With DFT (r2SCAN), we obtain for the point defect N_O (site 1 of 3) in Si2GeO6 (C2, no. 5) (16.7% N-doped) a total spin moment ms of the cell of 1 μB and a maximum spin magnetic moment on a single atom of 0.581 μB.

With PBE+D3(BJ), we obtain for a 2D slab of HfSnSe4 (C2/m, no. 12) (2-layer stack) an average nearest-neighbour interatomic distance of 2.672 Å, a vertical distance between the top and bottom atoms of 9.421 Å and an average interlayer distance d of 6.118 Å.